First-principles data

HSE06 gives Cu_i in 4H-silicon carbide (space group P63mc, no. 186) (remark: a lower state may be missing; this method missed its lab check) a most positive stable charge of 1 e and a lowest thermodynamically stable charge state of 0.00 e.